According to ωB97X-D3(BJ), gaseous ReOCl (name: chlorooxorhenium) has a Hirshfeld charge on the Re atom of 0.37 e, a Hirshfeld charge on the O atom of -0.25 e, a Hirshfeld charge on the Cl atom of -0.13 e, a Hirshfeld spin population on the Re atom of 1.91, a Hirshfeld spin population on the O atom of 0.01 and a Hirshfeld spin population on the Cl atom of 0.08.

According to ωB97M-V without VV10//ωB97X-D3(BJ), gaseous LaCl2(SH) (name: dichloro(sulfanyl)lanthanum) (remark: not checked against measurements) has a mean static electronic polarizability of 14.5 Å³.

At the r²SCAN level, a Zn atom (bonded to 4 O; 3.74 Å from the defect) at interstitial H (charge -1; as H on metal; nearest metals In at 1.9 Å, In at 1.9 Å, Zn at 2.9 Å, Ga at 3.1 Å and Zn at 3.7 Å) in amorphous phase of InGaZnO4 (270 K/ps quench) (remark: such values missed their lab check; a learned potential made the glass; usually not the lowest form at this charge) shows a quadrupole coupling C_Q of ⁶⁷Zn of -32.7 MHz and a field-gradient asymmetry η of 0.50.

At the r²SCAN level, an O atom (bonded to 2 Ga and 1 Zn; to 3 Ga and 1 Zn without the defect; 2.16 Å from the defect) at an O vacancy (charge +2; the missing O was bonded to 1 Ga and 2 Zn; nearest metals Ga at 1.8 Å, Zn at 2.6 Å, Zn at 3.0 Å, Zn at 3.3 Å and Zn at 3.5 Å) in amorphous In-Ga-Zn-O (In:Ga:Zn = 1:3:6) (remark: such values missed their lab check; a learned potential made the glass; includes a lasting rearrangement of the glass) shows a quadrupole coupling C_Q of ¹⁷O of 3.93 MHz and a field-gradient asymmetry η of 0.79.

At the transition-state theory on r²SCAN+rVV10 level, the reaction CH3S* + H* → MeSH at a full inhibitor layer of methanethiol (bound by MeSH + OH* → CH3S* + H2O; 3.3 per nm²) on OH-terminated amorphous HfO2 (6.7 OH nm⁻²) (supercell area of 1.19 nm²) (remark: this method missed its lab check on layers' densities and losses; one patch of a glass that a learned potential made; with estimated vibrations) shows a Arrhenius activation energy of desorption of the gaseous product (250 °C) of 1.32 eV, a log10 of the prefactor of desorption of the gaseous product in s⁻¹ (250 °C) of 17.0 and a log10 of the rate constant of desorption of the gaseous product in s⁻¹ (250 °C) of 4.3.

At the transition-state theory on RPBE with r²SCAN+rVV10's prefactor level, a single Cu adatom at a close-packed step on Cu(100) with Ge in every other edge site (remark: the same calculation in r2SCAN+rVV10 missed its lab check on barriers; the added element's arrangement is assumed; the prefactor is assumed, and may be tenfold off) shows a rate per path of descending the step by exchange (25 °C) of 5.2e+07 s⁻¹, a rate per path of descending the step by exchange (100 °C) of 4.9e+08 s⁻¹, a rate per path of descending the step by exchange (250 °C) of 6.3e+09 s⁻¹ and a rate per path of descending the step by exchange (400 °C) of 2.6e+10 s⁻¹.

At the optB88-vdW//rev-vdW-DF2 level, the reaction RuO* → Ru* + O* on Ru(0001) (remark: the same calculation in rev-vdW-DF2 missed its lab check) shows an activation barrier from the adsorbed reactant of 0.33 eV.

At the optB88-vdW//rev-vdW-DF2 level, the surface reaction SiH2N(CH3)2_ads → SiHN(CH3)2_ads + H_ads on single-crystal Mo(110) (remark: not checked against measurements) shows a reaction energy (each species adsorbed separately) of -0.26 eV.

At the r²SCAN+rVV10 level, a substrate-free film of 8 cation planes cut parallel to (100) from a halite-type MgO crystal (Fm-3m) (2×2 slab, coverage of 1 NH3 per 35 Å² on each face) (remark: not checked against measurements; sensitive to the arrangement of H; the k-mesh can miss a band edge) shows an ionisation energy (mean of both faces) of 3.97 eV, an electron affinity (mean of both faces) of 0.77 eV and a calculated band gap (counting any surface states) of 3.20 eV.

According to LC-ωPBE-D3(BJ)/SMD//B3LYP-D4, Si–O bond cleavage in Si(OH)3-OSiH3 (a cluster model of SiO2) by HF in aqueous solution (1 further explicit water, etchant at 1 mol/L, associative path) (remark: this method missed its lab check) has a Gibbs energy of the reactant complex relative to the separated reactants (25 °C) of 21.2 kJ/mol, a Gibbs energy of the first transition state relative to the separated reactants (Si-F forms and 2 H transfers, 25 °C) of 78.0 kJ/mol, a Gibbs energy of the first intermediate relative to the separated reactants (adduct, 25 °C) of 26.7 kJ/mol, a Gibbs energy of the second transition state relative to the separated reactants (2 H transfers, 25 °C) of 68.3 kJ/mol, a Gibbs energy of the second intermediate relative to the separated reactants (adduct, 25 °C) of 41.9 kJ/mol and a Gibbs energy of the product complex relative to the separated reactants (25 °C) of 14.1 kJ/mol.

At the HSE06-D3(BJ)//r²SCAN+rVV10 level, tricarbonyl(cycloheptatriene)molybdenum adsorbed on a full inhibitor layer of aniline (bound by aniline + OH* → C6H6N* + H2O; 4.5 per nm²), less one molecule per cell, on amorphous Al2O3 with 7.2 OH per nm² (1.11 nm² cell) (remark: not checked against measurements; one patch of a glass that a learned potential made; the slab has a lower form) shows a molecular adsorption energy (negative if bound) of -0.75 eV.

According to r²SCAN on HSE06 geometries, La on Hf's site in HfZrO4 in Pc (polar orthorhombic phase, Hf and Zr in alternate (001) planes, charge 0, spin 1/2, about C1 symmetry, nucleus: O with 2 Hf at 2.13 to 2.20 Å, 1 Zr at 2.27 Å and 1 O at 2.28 Å, with the most spin) (remark: a lower, rearranged state exists; the defect's images may have set the spin's place) has a quadrupole coupling eQVzz/h of ¹⁷O of -7.59 MHz and a net spin on the atom (in its Voronoi cell) of 0.514 electrons.

According to CCSD(T)//ωB97X-D3(BJ), the gas-phase dissociative ionization e⁻ + NHiPr → MeCH=NH + CH3⁺ + 2 e⁻ (parent molecule: isopropylaminyl radical) (remark: not checked against measurements) has a thermochemical threshold energy at 0 K of 10.47 eV.

According to PBEsol on rescaled r²SCAN geometries, a free-standing 1.84 nm thick (010) film of NiSi in Pnma (11 atomic layers, with 3.5 F atoms/nm² adsorbed in an ordered layer on the top face, 300 K, current along [100]) (remark: not checked against measurements) has a ballistic conductance per width of 12.8 G₀/nm, a ballistic conductance per cross-sectional area of 0.541 ×10¹⁵ S/m², a ratio to the bulk's ballistic conductance per area of 0.827, a ratio to the bulk's conductivity (at the same constant relaxation time) of 0.594 and a ratio to the clean film's ballistic conductance (along the same crystal direction) of 0.881.

According to ωB97X-D3(BJ), gaseous TaCl(OEt) (name: chloro(ethoxo)tantalum) (remark: a ground state's spin is unsure) has a Ta-Cl distance of 2.300 Å, a Ta-O distance of 1.843 Å and a Cl-Ta-O angle of 175 degrees.

According to ωB97M-V//ωB97X-D3(BJ), gaseous HfCl3(OSiMe3) (name: trichloro(trimethylsiloxo)hafnium) has a Hf 5d share of the extra electron's orbital in the relaxed anion of 59 %, a Hf 6s share of the extra electron's orbital in the relaxed anion of 24 %, a Cl 3p share of the extra electron's orbital in the relaxed anion of 7 %, a share of the extra electron's orbital in the relaxed anion that lies outside the free atoms' occupied shells of 8 % and a root-mean-square radius of the extra electron's orbital in the relaxed anion of 1.8 Å.